According to HSE06 on r²SCAN+rVV10 geometries, a free-standing (011) film of 8 cation layers cut from polar orthorhombic (Pca21) Hf0.5Zr0.5O2 (polar axis c, Hf and Zr in alternate planes, with 1 × (O added as a peroxide) on each face per 37 Å² cell, faces named by its polarization as cut) (remark: not checked against measurements; the film left that phase as it relaxed, and what it became depends on the search; the k-mesh can miss a band edge) has a surface ionization energy at the positive end of the polarization of 7.29 eV, an ionization energy of the negative polar surface of 7.28 eV, an electron affinity (positive polarization face) of 1.82 eV, an EA (negative polar face) of 1.82 eV and a calculated bandgap energy (counting any surface states) of 5.5 eV.